Compound  Symmetry  Case  Functional  Remark  Result
P42/nmc tetragonal Hf₀.₇₅Zr₀.₂₅O₂, Ca on 6.25% of cation sites, compensating O vacancies on 3.12% of O sites  -  stress-free, one quasi-random Hf23Zr7Ca2O62 cell  r2SCAN+rVV10  the tetragonal cell is distorted, and is tetragonal only on average  effective number of nearest neighbors of Ca 6.7; average bond length of Ca 2.359 Å; effective number of nearest neighbors of Hf 6.7; average bond length of Hf 2.132 Å; effective number of nearest neighbors of Zr 6.8; average bond length of Zr 2.155 Å
the reaction IrCp(CO)2* → Ir(cyclo[CCHCHCHCH])(CO)2* + H* on Ir(211) precovered with 7.7 O per nm²  -  1.82 nm² cell  harmonic transition-state theory on r2SCAN+rVV10//rev-vdW-DF2  the same calculation in rev-vdW-DF2 missed its lab check on clean surfaces' barriers; may be too fast, as any rise to the separated fragments isn't counted; further bonds break past the saddle  log10 γ (reaction probability per gas-phase collision with the surface, no blocking by the layer, 300 °C) 0.0
pristine monoclinic HfO₂(001)  -  C atom (bonded to H, 2 C and Ru; one of 8 alike) of intact adsorbed RuCp2, coverage 0.95 per nm²  HSE06 ΔSCF on r2SCAN+rVV10 geometries  its lab check passed, but had no case like this; the surface is metastable, as it has a lower form; a bond of the surface opens  C 1s core ionization energy (relative to the vacuum level of the surface with no adsorbate, calibrated using one experimental peak) 290.75 eV
RuAl(110)-supported Ta_6 cluster (bare support)  -  unreacted with the surface  r2SCAN+rVV10  this method missed its lab check; the slab's magnetism may be an artefact  energy change on going from the flat-lying to the heaped or upright form 0.60 eV
amorphous indium-gallium oxide (1:2 In:Ga)  -  O atom (bonded to 3 Ga; 3.79 Å from the defect) at an O vacancy holding one H (charge +1; as H on metal; the missing O was bonded to 3 Ga; nearest metals Ga at 1.6 Å, Ga at 2.8 Å, Ga at 2.9 Å, In at 3.1 Å and Ga at 3.5 Å)  HSE06 on r2SCAN geometries  such values missed their lab check; a learned potential made the glass  ¹⁷O quadrupolar coupling constant C_Q 6.14 MHz
Pd₂Si  P6̄2m, #189  point defect Cᵢ, most stable site, C next to 2 Si and 3 Pd, C taken from CH4 with release of H2  RPBE on rescaled r2SCAN geometries  not checked against measurements  energy of solution ΔE_sol (ZPE not included) 3.85 eV; E_sol incl. r2SCAN ZPE 3.29 eV
bilayer of BiTeCl (Cl-Bi-Te from the bottom) on BiTeCl (Te-Bi-Cl from the bottom) midway between AbC AcB and AbC BaC stacking  -  sites lettered from the bottom, anions in capitals  optB86b-vdW  not checked against measurements; sensitive to the choice of valence shells  ΔE vs. AbC AcB stacking 25.04 meV per unit cell; interlayer gap Δz between the interfacial atomic planes 2.873 Å
amorphous In-Zn oxide (In:Zn = 5:1)  -  In atom (bonded to 5 O; 3.71 Å from the defect) at an O vacancy (charge +2; the missing O was bonded to 3 In and 1 Zn; nearest metals Zn at 2.1 Å, In at 2.4 Å, In at 2.5 Å, In at 2.6 Å and In at 3.1 Å)  LAK on r2SCAN geometries  such values missed their lab check, which had only other elements; a learned potential made the glass  indium-115 quadrupolar coupling C_Q 202 MHz